Formula  Symmetry  Functional  Result
TlCdMgEu  F4̄3m  r²SCAN  5d-projected local density of states at the Fermi level per eV per europium atom 0.45; 4f-projected local density of states at the Fermi level per eV per europium atom 0.29; 4d-projected local density of states at the Fermi level per eV per cadmium atom 0.006; 6s-projected local density of states at the Fermi level per eV per thallium atom 0.028; 6p-projected local density of states at the Fermi level per eV per thallium atom 0.41
PdSbF6  Fm-3m  r²SCAN  4d-projected local density of states at the Fermi level per eV per palladium atom 0.75; 5s-projected local density of states at the Fermi level per eV per antimony atom 0.10; 5p-projected local density of states at the Fermi level per eV per antimony atom 0.014; 2p-projected local density of states at the Fermi level per eV per fluorine atom 0.021
Zn₂AuLa₆  Fmmm  r²SCAN  5d-projected local density of states at the Fermi level per eV per lanthanum atom 0.92; 4f-projected local density of states at the Fermi level per eV per lanthanum atom 0.096; 5d-projected local density of states at the Fermi level per eV per gold atom 0.14; 3d-projected local density of states at the Fermi level per eV per zinc atom 0.013
ZnAuAgBa₂  P2₁/m  r²SCAN  5d-projected local density of states at the Fermi level per eV per barium atom 0.81; 4d-projected local density of states at the Fermi level per eV per silver atom 0.029; 5d-projected local density of states at the Fermi level per eV per gold atom 0.033; 3d-projected local density of states at the Fermi level per eV per zinc atom 0.004
Ir₃MgSc₂  Cmmm  r²SCAN  3d-projected local density of states at the Fermi level per eV per scandium atom 0.25; 5d-projected local density of states at the Fermi level per eV per iridium atom 0.23
CrW₃B₃  Cmcm  r²SCAN  5d-projected local density of states at the Fermi level per eV per tungsten atom 0.46; 3d-projected local density of states at the Fermi level per eV per chromium atom 0.94; 2p-projected local density of states at the Fermi level per eV per boron atom 0.058
SnPt₆Ba₂Ge  C2/m  r²SCAN  5d-projected local density of states at the Fermi level per eV per barium atom 0.15; 5d-projected local density of states at the Fermi level per eV per platinum atom 0.19; 5s-projected local density of states at the Fermi level per eV per tin atom 0.027; 5p-projected local density of states at the Fermi level per eV per tin atom 0.31; 4s-projected local density of states at the Fermi level per eV per germanium atom 0.024; 4p-projected local density of states at the Fermi level per eV per germanium atom 0.30
Ti3PO2  P-3m1  r²SCAN  3d-projected local density of states at the Fermi level per eV per titanium atom 0.86; 3p-projected local density of states at the Fermi level per eV per phosphorus atom 0.11; 2p-projected local density of states at the Fermi level per eV per oxygen atom 0.079
alpha-lead(IV) oxide  -  r²SCAN  6s-projected local density of states at the Fermi level per eV per lead atom 0.00; 6p-projected local density of states at the Fermi level per eV per lead atom 0.00; 2p-projected local density of states at the Fermi level per eV per oxygen atom 0.034
GaCu₂SrSi  Imm2  r²SCAN  4d-projected local density of states at the Fermi level per eV per strontium atom 0.50; 3d-projected local density of states at the Fermi level per eV per copper atom 0.089; 4s-projected local density of states at the Fermi level per eV per gallium atom 0.055; 4p-projected local density of states at the Fermi level per eV per gallium atom 0.28; 3p-projected local density of states at the Fermi level per eV per silicon atom 0.35
L12 Rh₃Th  -  r²SCAN  6d-projected local density of states at the Fermi level per eV per thorium atom 0.33; 5f-projected local density of states at the Fermi level per eV per thorium atom 0.083; 4d-projected local density of states at the Fermi level per eV per rhodium atom 0.75
TiVAs2  P-3m1  r²SCAN  3d-projected local density of states at the Fermi level per eV per titanium atom 0.95; 3d-projected local density of states at the Fermi level per eV per vanadium atom 0.83; 4s-projected local density of states at the Fermi level per eV per arsenic atom 0.006; 4p-projected local density of states at the Fermi level per eV per arsenic atom 0.12
Eu2P3O10  Cm  r²SCAN  5d-projected local density of states at the Fermi level per eV per europium atom 0.020; 4f-projected local density of states at the Fermi level per eV per europium atom 5.41; 3p-projected local density of states at the Fermi level per eV per phosphorus atom 0.004; 2p-projected local density of states at the Fermi level per eV per oxygen atom 0.022
Zr2NiRh  P21/m  r²SCAN  4d-projected local density of states at the Fermi level per eV per zirconium atom 0.93; 3d-projected local density of states at the Fermi level per eV per nickel atom 0.31; 4d-projected local density of states at the Fermi level per eV per rhodium atom 0.22
MnNiSb2  P-3m1  r²SCAN  3d-projected local density of states at the Fermi level per eV per manganese atom 0.55; 3d-projected local density of states at the Fermi level per eV per nickel atom 0.65; 5s-projected local density of states at the Fermi level per eV per antimony atom 0.060; 5p-projected local density of states at the Fermi level per eV per antimony atom 0.40
AuPt₂Sc  I4/mmm  r²SCAN  3d-projected local density of states at the Fermi level per eV per scandium atom 0.37; 5d-projected local density of states at the Fermi level per eV per platinum atom 0.22; 5d-projected local density of states at the Fermi level per eV per gold atom 0.058